Calculated properties

SnGe2SeTe2 (P3m1) by GGA-PBEsol => ΔE_f -0.2 eV atom⁻¹